Calculated properties

- In$_{2}$TaTi$_{3}$ (P-3m1, No. 164), (10-10) surface, film thickness 12.1 Å: GGA-PBEsol electronic density of states near the Fermi level (within about 0.2 eV) 1.033 states/eV per atom
- Cd$_{3}$Mg$_{2}$S$_{4}$Se (Imm2, No. 44): HSE cell volume per atom 25 Å³/atom
- NiVGe (Pnma, No. 62), (001) surface, film thickness 7.0 Å: OFR2 E$_{vac}$ − E$_{F}$ 4.4 eV
- niobium tetratelluride (C2/c, No. 15), Nb-site Bi, 1 of 6 replaced: MACE-MPA-0 (machine-learned potential) ΔE$_{sub}$ 2.6 eV
- PdMoTiZr (F-43m, No. 216), (110) surface, film thickness 9.1 Å: r²SCAN electronic density of states near the Fermi level (within about 0.2 eV) 0.766 states/eV per atom
- HfTlS$_{2}$F (P2$_{1}$/m, No. 11): SevenNet-l3i5 (machine-learned potential) cell volume per atom 24 Å³/atom
- Ba2SrAg6 (P-31m), neutral Sr-on-Ba antisite, 27-atom cell: HSE electronic density of states near the Fermi level (within about 0.4 eV) 0.352 states/eV per atom
- Mg$_{2}$SrBaSi$_{2}$ (P4mm, No. 99): r²SCAN electronic density of states near the Fermi level (within about 0.4 eV) 0.096 states/eV per atom
- Ti$_{4}$CO$_{5}$ (C2/m, No. 12), (100) surface, film thickness 18.3 Å: r²SCAN E$_{surf}$ 0.8 J/m²
- Tl$_{2}$TeCl$_{4}$IBr (I4, No. 79): GGA-PBEsol cell volume per atom 31 Å³/atom
- Ba$_{4}$SSe$_{3}$ (R-3m, No. 166): PET-MAD-S 1.6 (machine-learned potential) C$_{44}$ 30.85 GPa, Poisson's ratio (Hill) 0.247, aggregate compressional wave velocity V$_{P}$ 3.938 km s⁻¹, v$_{t}$ (polycrystal) 2.283 km s⁻¹, Debye temperature from elastic constants 229.2 K
- Sn$_{2}$TeSe$_{6}$, neutral Sn on the Se site (next to 1 Sn and 2 Te) in a sheet, 27-site supercell: r2SCAN+D3(BJ) calculated maximum bandgap in the neighbourhood of the Fermi energy 0.902 eV, calculated HOMO-LUMO gap 0.902 eV